Calculations on a (101) slab of tetragonal Ti5Re3OsPd in #123 with r²SCAN yield a γ_surf of 2.95 J/m².
Calculations on triclinic Li3Zn4In2AlS10 in #1 with r2SCAN+rVV10 yield an incompressibility of 58 GPa.
With r²SCAN, we obtain for CuAsF6 in C2/m a net magnetization of 0.00 μB/atom.
Calculations on triclinic Ba24MgZr5O36 in #2 with r2SCAN0 yield a calculated band gap of 2.57 eV.
With r²SCAN, we obtain for hexagonal Ti3AsS3 in #176 a crystallographic density Dx of 3.73 g/cm^3, a ΔE vs. competing phases of 36 meV per atom, a cohesive energy Ec of 5.12 eV/atom and a D(EF) of 0.58 per eV per atom.
With r²SCAN, we obtain for the (011) surface of In2TeO5 in Pnma (remark: perhaps lowered by a distortion) a γ_surf of 0.55 J/m².
With r²SCAN, we obtain for tetragonal GaPaSe4 in #125 a shear modulus G of 14 GPa and a Young's modulus of elasticity of 34 GPa.
Calculations on trigonal ordered K0.5Na0.5CuSe in #164 with the study of doping limits (r2SCAN, against HSE06's band edges) yield a p-type doping limit above the VBM of -1.20 eV and a CBM energy minus n-type Fermi-level pinning energy of 0.97 eV.
Calculations on tetragonal Ba4Sn2RuO10 in #139 with r²SCAN yield an incompressibility of 136 GPa.
Calculations on the (001) surface of LiCuSiS3 in P21 with HSE06, as a correction to r2SCAN+rVV10 yield an ionisation energy calculated with HSE06 of 5.80 eV and a depth of the HSE06 conduction band minimum below the vacuum level of 2.71 eV.
Calculations on a dilute Cu solute in orthorhombic Nb2MoCN2 in #38 with r²SCAN yield a solution energy of Cu of 2.67 eV, a Cu solution enthalpy at saturation of 2.67 eV, a relaxation volume of the Cu solute of -2.1 Å^3 and a ΔH_sol(saturation) − ΔH_sol(elemental reference) of 0.00 eV.
With r²SCAN, we obtain for a (110) slab of tetragonal WSi2 an E_vac − EF of 4.22 eV. Measurements on WSi2 (I4/mmm) find a work function of 4.62 eV.
Calculations on Li3YI6 in C2 with r²SCAN yield a cell volume per atom of 34.4 A^3/atom.
With a learned potential, on a structure that the potential relaxed and DFT didn't, we obtain for orthorhombic Sr7Cu24PdO32 in #25 a V_MLIP (MLIP-relaxed geometry, not DFT-relaxed) of 13.14 A^3/atom, a formation energy from a machine-learning potential on its own relaxed structure without DFT relaxation of -1.218 eV/atom and a ML-potential decomposition energy (negative if stable, structure relaxed by the potential and not by DFT) of 74 meV per atom.
Calculations on orthorhombic Ho2SiO4Te in #57 with HSE06 (remark: 4f levels left out) yield a calculated direct gap Eg^dir of 2.77 eV and a calculated band gap including spin-orbit coupling of 2.72 eV.
With r²SCAN, we obtain for a (010) slab of monoclinic PbTi3O7 in #11 a γ_surf of 0.77 J/m².
With r²SCAN, we obtain for tetragonal Tb4Ga13 in #123 a shear modulus G of 37 GPa and a Young's modulus of elasticity of 94 GPa.
With G₀W₀@r2SCAN (with r2SCAN's spin-orbit coupling added), we obtain for wurtzite MgSe in P63mc a calculated spin-orbit-corrected G0W0 minimum direct gap of 4.48 eV and a calculated offset of the smallest direct gap above the band gap in G0W0 with SOC of 0.00 eV.
With HSE06, we obtain for rhombohedral ordered In1.5Ga0.5O3 in #148 a calculated band gap of 3.03 eV.
Calculations on tetragonal CsAlTa8SiTe8 in #75 with r2SCAN+rVV10 yield a crystallographic density Dx of 8.58 g/cm^3, a ΔE vs. competing phases of -33 meV per atom, a cohesive energy Ec of 5.66 eV/atom and a D(EF) of 0.07 per eV per atom.
Calculations on a (001) slab of tetragonal CuGaSiSe4 in #82 (slab: large) with the study of adsorption in HSE06 (starting from r2SCAN's structures) yield a CO adsorption energy (HSE06) of -0.71 eV.
With r2SCAN+rVV10, we obtain for orthorhombic MoFeSi in #62 a formation energy of -0.31 eV/atom.
With the study of a defect in HSE06 (with r2SCAN+rVV10's lattice and size correction), we obtain for a missing sulfur atom (VS) in triclinic GeSeS in #2 a donor level below the CBM (HSE06) of 2.26 eV, an acceptor transition level of the defect above the valence band maximum (HSE06) of 2.11 eV and a HSE06-calculated depth of the deepest anion vacancy defect level, measured from the nearer of the VBM and CBM of 0.38 eV.
Calculations on trigonal Sc6TaTe7I7 in #147 with r2SCAN+D4 (remark: the magnetic order is undecided) yield a largest atomic magnetic moment of 1.09 Bohr magnetons and a Js of 0.00 T.
With r²SCAN, we obtain for orthorhombic SrCN2 in #58 a formation energy of -0.98 eV/atom. Experiment gives SrCN2 (phase not stated) a formation enthalpy of -72.5 kcal/mol (298 K).
Calculations on tetragonal Na2Si2O5 in #108 with r²SCAN yield a crystallographic density Dx of 2.15 g/cm^3, a ΔE vs. competing phases of 86 meV per atom and a cohesive energy Ec of 5.50 eV/atom. When Na2Si2O5 (amorphous) is measured, the density is 2.49 g/cm³.
Calculations on hexagonal Pt in #194 with r2SCAN, harmonic yield a lowest optical phonon frequency ω_opt(Γ) in r2SCAN (< 0 if imaginary) of 18 cm^-1, a highest Γ-point phonon frequency without LO-TO splitting (r2SCAN) of 185 cm^-1, a lowest phonon frequency at cell-doubling wave vectors from r2SCAN (negative values denote imaginary modes) of 13 cm^-1, a r2SCAN most negative phonon frequency (0 if no imaginary modes) of 0 cm^-1, a highest r2SCAN phonon frequency of 191 cm^-1 and a mean vibrational frequency from the r²SCAN functional of 113 cm^-1.
Calculations on a (10-11) slab of rhombohedral ThHfN2 in #166 with r²SCAN yield a γ_surf of 1.94 J/m².
Calculations on tetragonal Ni6SnSb in #123 with r²SCAN yield a formation energy of -0.12 eV/atom.
Calculations on orthorhombic OsSbS in #43 with r2SCAN+rVV10 yield a formation energy of -0.32 eV/atom.
With r²SCAN, we obtain for rhombohedral Ta2Ni4Ir3Al6 in #160 a formation energy of -0.68 eV/atom.
Calculations on orthorhombic K5DyO4 in #59 with HSE06 yield a crystallographic density Dx of 3.15 g/cm^3 and a ΔE vs. competing phases of 1 meV per atom.